Simulation summary

Calculations on Sc3In3GaN7 in R3m (+0.75% biaxial strain in the (0001) plane) with DFT (PBEsol) yield a lattice parameter along the a axis of 3.224 Å, a c-axis lattice parameter of 54.43 Å, a density ρ of 6.581 g/cm^3, a mean nearest-neighbour distance of 2.250 Å, a shortest center-to-vertex distance in the Ga coordination polyhedron of 2.190 Å and a first-shell Ga bond distance (max.) of 2.194 Å. With DFT (PBE), we obtain for Ca1 O7 Sr2 Ti2 in I4mm (-0.75% uniaxial strain along [001]) a lattice parameter along the a axis of 3.929 Å, a c-axis lattice parameter of 20.00 Å, a density ρ of 4.551 g/cm^3, a mean nearest-neighbour distance of 2.091 Å, a shortest center-to-vertex distance in the Ca coordination polyhedron of 2.352 Å and a first-shell Ca bond distance (max.) of 2.788 Å. With DFT (PBEsol), we obtain for Bi1 Na2 Sb1 Sc1 in P4/nmm (at 0.5 GPa) a lattice parameter along the a axis of 4.211 Å, a c-axis lattice parameter of 16.72 Å, a density ρ of 4.724 g/cm^3, a mean nearest-neighbour distance of 3.022 Å, a shortest center-to-vertex distance in the Bi coordination polyhedron of 2.991 Å and a first-shell Bi bond distance (max.) of 3.446 Å. Calculations on Cr7 P4 Pr1 Tb1 in Pmn21 with DFT (PBE) yield a lattice parameter along the a axis of 3.854 Å, a lattice parameter b of 9.465 Å and a c-axis lattice parameter of 10.66 Å. Calculations on Eu1 Li1 Pd1 Si2 in P4/nmm with PBE+U yield a lattice parameter along the a axis of 4.314 Å and a c-axis lattice parameter of 10.45 Å. Calculations on Co3 Fe4 Pd1 in Cmmm with DFT (PBE) yield a lattice parameter along the a axis of 5.866 Å, a lattice parameter b of 11.54 Å, a c-axis lattice parameter of 2.889 Å, a density ρ of 8.601 g/cm^3 and a mean nearest-neighbour distance of 2.482 Å. With DFT (PBE), we obtain for Al5 As7 Ga1 In1 in Cm (-2% uniaxial strain along [010]) a lattice parameter along the a axis of 18.01 Å, a lattice parameter b of 4.017 Å, a c-axis lattice parameter of 10.07 Å, a density ρ of 4.157 g/cm^3, a mean nearest-neighbour distance of 2.484 Å and a shortest center-to-vertex distance in the Al coordination polyhedron of 2.464 Å. Calculations on an ultrathin sheet of Hf1 Mo1 Te4 with DFT (r2SCAN) yield a lattice parameter along the a axis of 3.715 Å, a lattice parameter b of 6.432 Å, a mean nearest-neighbour distance of 2.783 Å, a thickness t measured between outermost atomic centres of 3.811 Å, a shortest center-to-vertex distance in the Hf coordination polyhedron of 2.837 Å and a first-shell Hf bond distance (max.) of 2.939 Å.